We ran r2SCAN on Pd₂AgCuIn [R3m, no. 160] and found that its volume is 16.1 A^3/atom.
When a neutral Ga vacancy defect (next to 4 As) in In₃Ga₄P₄As₃ [R3m, no. 160] (42-atom host supercell) is calculated with HSE06, the theoretical maximum bandgap in the neighbourhood of the Fermi energy is 0.611 eV and the theoretical E_LUMO − E_HOMO is 0.000 eV.
We ran r2SCAN+D3(BJ)-ATM on a 2D sheet of In₂Ga₄Te₃S₃ [Cm, no. 8] (2-layer) (remark: doubtful) and found that its electron affinity χ is 4.51 eV.
We ran SevenNet-l3i5 (machine-learned potential) on substitutional Mn on the Pt site in PtAuCuIn [I4̄m2, no. 119] (site fraction 1/8) and found that its substitution energy E_sub is 1.12 eV.
When UCrO₄(001) [P2₁/c, no. 14] (film thickness 8.0 Å) is calculated with r2SCAN (remark: doubtful: it includes the strain energy of another functional's geometry), the E_surf is 1.18 J m-2.
When LaAu₄Sb [F4̄3m, no. 216] is calculated with MS0 (remark: doubtful), the N(E) within ~0.4 eV of EF is 0.313 states/eV per atom.
When KLiZnTe₂(100) [I4̄m2, no. 119] (film thickness 4.3 Å) is calculated with r2SCAN+D3(BJ)-ATM, the E_surf is 0.37 J m-2.
When Fe₃PtNi₂(100) [Cmmm, no. 65] (film thickness 5.4 Å) is calculated with PBEsol, the net spin moment is 1.74 μB per atom.
When neutral He in an interstitial position in stillwellite-type strontium borophosphate (24-atom host supercell) is calculated with optB88-vdW, the theoretical maximum bandgap in the neighbourhood of the Fermi energy is 6.008 eV and the theoretical E_LUMO − E_HOMO is 6.008 eV.
When CsRb₂TaS₂Se₂ [Fmm2, no. 42] is calculated with AM05, the me* is 1.09 m_e.
When the (100) surface of Cs2RbI3 [Immm] (10.6 Å film) is calculated with HSE06, the E_surf is 0.14 J m-2.
We ran HISS on a (001)-cut slab of CsHg₂GaSe₄ (thickness ≈ 9 Å, indices referred to the ordered cell, Cd substituted for the outermost Hg) and found that its theoretical band gap Eg is 2.96 eV.
When a neutral S vacancy defect (next to 3 Sn) in TaSn₃S₄Se₄ [P2/m, no. 10] (supercell size: 24 atoms, reference: pure elements) is calculated with MACE-MPA-0 (machine-learned potential) (remark: doubtful: it includes the strain energy of another functional's geometry), the defect formation enthalpy ΔHf is 1.32 eV.
We ran PET-OMat-S (machine-learned potential) on LaLu3Co2Sn5 [Cm] and found that its formation enthalpy is -0.55 eV per atom.
We ran OFR2 on substitutional Ni on the Ti site in r-TiAl₂ (site fraction 1/8) and found that its N(E) within ~0.4 eV of EF is 0.465 states/eV per atom.
When Sc₂ZrN₂(112̄0) [R3̄m, no. 166] (film thickness 8.0 Å) is calculated with r2SCAN+SOC (remark: doubtful: it includes the strain energy of another functional's geometry), the E_surf is 2.16 J m-2.